DFT-PBE gives a sheet of Ga2Ge2S5 (on the lattice of Sc2Ge2S5) a conduction band minimum below the vacuum level of 5.43 eV.
GFN1-xTB (tight binding) gives fluorite-type CoSi2 (-2.25% biaxial strain in the (110) plane) (remark: without LO-TO splitting) a maximum zone-center phonon frequency (no LO-TO splitting) of 371 cm-1.
DFT-PBEsol gives rhombohedral Zr3Si3N8 (space group R3) a volumetric mass density of 4.788 g/cm3, an avg. NN distance rNN of 1.811 Å, an a-axis length of 9.181 Å and a lattice constant c of 6.699 Å.
PBE+D3 predicts that orthorhombic BaCd2Sb2 (space group Cmc21) (on the lattice of BaCa2Sb2) (remark: doubtful) has a N(E) within ~0.2 eV of EF of 0.052 states/eV per atom.
DFT-r2SCAN predicts that Ba2TiRuO6 (space group P4/mmm) (remark: doubtful: it includes the strain energy of another functional's geometry) has a formation energy from the elements of -2.72 eV per atom.
DFT (LDA) gives cubic Cs3YBr6 (space group Fm-3m) (at 3 GPa) (remark: doubtful) a direction-averaged hole mass mh (harmonic mean) of 2.342 m₀.
HSE06@PBE gives 2H-MoTe2 (space group P63/mmc) (+1.5% biaxial strain in the (0001) plane) a computed band gap of 1.02 eV. As measured, unstrained MoTe2 (P63/mmc) has a band gap of 1.0 eV (single crystal, resistivity versus temperature).
LDA (VWN) gives zinc blende Si0.5Ge0.5 (space group F-43m) a computed direct band gap of 1.481 eV.
DFT-PBEsol predicts that orthorhombic Fe9PtSn2 (space group Cmmm) (+3.6% uniaxial strain along [100], other dimensions held) has a total magnetic moment per atom of 1.82 μ_B/atom.
DFT-PBEsol predicts that rhombohedral RuCo3Si4 (space group R3) (+3% shear strain between [0001] and [1-100]) has an avg. NN distance rNN of 2.303 Å, a shortest Si–neighbor distance in the first coordination shell of 2.275 Å and a maximum distance from Si to its first-shell neighbors of 2.907 Å.
DFT-PBE gives Mg2CdZnS4 (space group I-42m) a ΘD (elastic) of 305.1 K.
DFT-PBE gives K3Na2Cl5 (space group Immm) (-0.5% uniaxial strain along [010]) an E(ε) − E(0) of 0.089 meV/atom and a σ_uniaxial (tensile > 0) of -0.204 GPa.
HSEsol predicts that a sheet of GeSSe (on the lattice of SnSSe) (remark: doubtful) has an ionisation energy of 7.18 eV.
DFT-PBE gives HfZrSi2 (space group Pmc21) (+1.6% biaxial strain in the (010) plane, other dimensions held) a N(E) within ~0.2 eV of EF of 0.257 states/eV per atom, an E(ε) − E(0) of 9.209 meV/atom and an average in-plane normal stress (+ tensile, − compressive) of 5.126 GPa.
LDA (VWN) gives hexagonal WVS2Se2 (space group P-6m2) a N(E) within ~0.2 eV of EF of 0.422 states/eV per atom, a spin polarization near EF of -3.50 % and a largest atomic spin magnetic moment of 0.471 Bohr magnetons.
DFT-PBEsol predicts that orthorhombic HfPtSi (space group Pnma) (+1% biaxial strain in the (001) plane) has a maximum distance from Pt to its first-shell neighbors of 3.081 Å and a strain component in the direction normal to (001) of -0.688 %.